Simulation summary

| formula | system | functional | remark | ε̄ − E_V of the second-lowest Ti d level in the conduction band [eV] | bottom of the second-lowest Ti d level in the conduction band above the valence band edge [eV] | E_top of the second-lowest Ti d conduction-band level − E_VBM [eV] | occupation of the second Ti d level from the bottom within the conduction band [%] | Ti-projected weight of the second-lowest Ti d level within the conduction band [%] |
|---|---|---|---|---|---|---|---|---|
| rutile GeO2 (P42/mnm) doped with Ti on 6.25% of the Ge sites (2.2×10²¹ cm⁻³) | neutral dopants on a regular lattice, r2SCAN cell of the dopant-free crystal, SOC off | r2SCAN meta-GGA | not checked against measurements | 5.91 | 5.21 | 6.88 | 0.0 | 36 |